| compound | space group | case | theory | remark | E_f(ε) − E_f(0) for charge state q = +1 with E_F at the VBM, biaxial strain ε = -2% in the (001) plane, most favorable orientation [meV] | E_f(ε) − E_f(0) for charge state q = +1 with E_F at the VBM, biaxial strain ε = +2% in the (001) plane, most favorable orientation [meV] |
|---|---|---|---|---|---|---|
| diamond cubic Si | Fd-3m | Au_Si-B_Si complex, global-minimum configuration found for each charge state | HSE06 | a charge isn't stable at this strain | -305 | 287 |